MgIrAgIn(110) slab (space group #216), 4.6 Å film by r2SCAN+SOC => density of states within about 0.2 eV of the Fermi level 0.525 states/eV per atom
InBiO4(100) slab (space group #65), 10.2 Å film by r2SCAN meta-GGA => surface energy 1.58 J/m2
Sc2Pt4AlGe (space group #38), neutral aluminum-on-platinum antisite defect (AlPt) (next to 2 Al, 1 Ge, 4 Pt and 4 Sc), 24-atom cell by DFT (PBEsol) => density of states within about 0.4 eV of the Fermi level 0.336 states/eV per atom
TiCr2, thin (10-10)-oriented layer, about 8 Å thick, with Fe for the outermost Cr by optPBE-vdW => density of states within about 0.2 eV of the Fermi level 1.181 states/eV per atom, spin polarisation near the Fermi level -1.88 %, largest spin moment on one atom 1.150 μB